Computed values

Q: What does PET-OMat-S (machine-learned potential) give for NbZrCN in R3m, No. 160?
A: The average volume per atom is 11.9 Å3/atom.

Task: estimate the DFT (PBE) result for MoHfCN in P-3m1, No. 164 (4 + 4 superlattice).
Answer: heat of formation -0.42 eV atom⁻¹

Q: What does DFT (PBE) give for GaSbAl₂N₂As₂ in P3m1, No. 156 (2 + 2 superlattice)?
A: The heat of formation is -0.02 eV atom⁻¹.

Q: What does DFT (PBE) give for WMoGe₂Si₂ in P4mm, No. 99 (2 + 2 superlattice)?
A: The heat of formation is -0.20 eV atom⁻¹.

Task: estimate the DFT (PBEsol) result for ZnAgMn₆CN in P4/mmm, No. 123 (2 + 2 superlattice).
Answer: magnetic moment 1.10 μ_B/atom

Task: estimate the PBE+D3(BJ) result for a sheet of SnS2 (two layers, parallel, S over Sn).
Answer: conduction band minimum below the vacuum level 5.38 eV

Task: estimate the rev-vdW-DF2 result for a 2D slab of BiSnSbS₄.
Answer: unit-cell parameter a 3.994 Å, mean distance to the closest neighbouring atom 2.783 Å and separation of the outermost nuclei along the surface normal 10.02 Å

Q: What does DFT (PBEsol) give for CdMgCs₂Br₆ in P-6m2, No. 187 (2 + 2 superlattice)?
A: The conduction-band effective mass is 0.38 m_0.

Q: What does MACE-MPA-0 (machine-learned potential) give for CaAl2Si2-type Cd₂BaAs₂?
A: The average volume per atom is 28.3 Å3/atom.

Task: estimate the DFT (PBE) result for Al₂NP in R3m, No. 160.
Answer: average volume per atom 15.3 Å3/atom

Task: estimate the revPBE+D3(BJ)+SOC result for a sheet of CdI2.
Answer: ionization energy 5.81 eV

Q: What does DFT-LDA give for a 2D slab of VTe₂ (two layers, parallel, Te over Te)?
A: The calculated band gap Eg is 0.00 eV.

Task: estimate the PBE+D3(BJ) result for a sheet of VTeSe (two layers, turned 180°, Se over V) (remark: doubtful).
Answer: workfunction 4.76 eV

Task: estimate the r2SCAN+D3(BJ) result for defect chalcopyrite HgGa2S4 in I-4 (remark: doubtful: it includes the strain energy of another functional's geometry).
Answer: heat of formation -0.75 eV atom⁻¹

Q: What does MACE-MPA-0 (machine-learned potential) give for ReWNb in Cmme, No. 67 (2 + 2 superlattice)?
A: The incompressibility is 345 GPa.

Task: estimate the DFT (PBEsol) result for HgZnS2 in P63mc.
Answer: directionally averaged hole effective mass (harmonic mean) 0.163 m_0